First-principles data

1. amorphous SiO2 surface at a coverage of 4.1 OH per nm², C atom (bonded to 3 H and C; one of 3 alike) of intact adsorbed AlEt3, surface coverage 0.69 nm⁻²: HSE06 ΔSCF on r2SCAN+rVV10 geometries (remark: its lab check passed, but had no case like this; one small patch, and a learned potential made the glass; the surface is metastable, as it has a lower form; at best metastable, as a reacted form is lower) C 1s XPS peak position on a binding-energy scale zeroed at the adsorbate-free surface's vacuum level and calibrated with one measured line 289.63 eV
2. bare (0001)-oriented ruthenium surface, C atom (bonded to 3 H and Ga, and to Ru of the surface; one of 3 alike) of intact adsorbed GaMe3, surface coverage 0.99 nm⁻²: RPBE ΔSCF on r2SCAN+rVV10 geometries (remark: its lab check passed, but had no case like this; at best metastable, as a reacted form is lower) C 1s binding energy (referenced to the Fermi level, calibrated to one measured line) 283.45 eV
3. hydroxylated α-Al2O3(0001), with 15.3 bridging OH per nm², C atom (in a molecule with no bond to the surface; bonded to 2 C and N) of intact adsorbed aniline, coverage 0.73 per nm²: HSE06 ΔSCF on r2SCAN+rVV10 geometries C 1s XPS peak position on a binding-energy scale zeroed at the adsorbate-free surface's vacuum level and calibrated with one measured line 290.80 eV
4. clean CoSi2(111) surface with Si–Co–Si trilayer termination, C atom (in C6H16NSi; bonded to H, N and 2 C; one of 2 alike) of reacted SiH3(NiPr2) (split into C6H16NSi (on Co and Si) and H (on Co and Si)), surface coverage 0.91 nm⁻²: r2SCAN ΔSCF on r2SCAN+rVV10 geometries (remark: its lab check passed, but had no case like this; other products may be lower) C 1s binding energy (referenced to the Fermi level, calibrated to one measured line) 285.39 eV
5. Mo(110), with half a layer of O in threefold hollows (2×1), C atom (bonded to O and Mo, and to 3 Mo of the surface) of intact adsorbed Mo(CO)6, coverage 0.89 per nm²: PBEsol ΔSCF on r2SCAN+rVV10 geometries (remark: its lab check passed, but had no case like this; at best metastable, as a reacted form is lower) C 1s binding energy (referenced to the Fermi level, calibrated to one measured line) 284.76 eV
6. clean β-Si3N4(0001) surface, C atom (bonded to 3 H and Al, and to Si of the surface; one of 2 alike) of intact adsorbed AlMe3, surface coverage 0.67 nm⁻²: r2SCAN ΔSCF on r2SCAN+rVV10 geometries (remark: its lab check passed, but had no case like this; the surface is metastable, as it has a lower form; at best metastable, as a reacted form is lower) C 1s XPS peak position on a binding-energy scale zeroed at the adsorbate-free surface's vacuum level and calibrated with one measured line 290.30 eV
7. clean (110) surface of RuAl, C atom (bonded to 3 H and N; one of 2 alike) of intact adsorbed HNMe2, surface coverage 1.00 nm⁻²: r2SCAN ΔSCF on r2SCAN+rVV10 geometries (remark: its lab check passed, but had no case like this) C 1s binding energy (referenced to the Fermi level, calibrated to one measured line) 285.83 eV
8. hydroxyl-covered monoclinic HfO2(-111) with OH densities of 2.3 nm⁻² (terminal) and 2.3 nm⁻² (bridging), C atom (in C3H7Cl2Si; bonded to 2 H and 2 C) of reacted Si(nPr)Cl3 (split into C3H7Cl2Si (on Hf and O) and Cl (on Hf)), surface coverage 0.76 nm⁻²: HSE06 ΔSCF on r2SCAN+rVV10 geometries (remark: its lab check passed, but had no case like this; other products may be lower) C 1s XPS peak position on a binding-energy scale zeroed at the adsorbate-free surface's vacuum level and calibrated with one measured line 289.56 eV
9. bare (110)-oriented tungsten surface, C atom (in C6H5CoO; bonded to H, 2 C and Co; one of 5 alike) of the adsorbed product of the step CoCp(CO)2 → Co(C5H5)(CO)* + CO*, surface coverage 0.88 nm⁻²: r2SCAN ΔSCF on r2SCAN+rVV10 geometries (remark: its lab check passed, but had no case like this; the product may have lower forms) C 1s binding energy (referenced to the Fermi level, calibrated to one measured line) 284.47 eV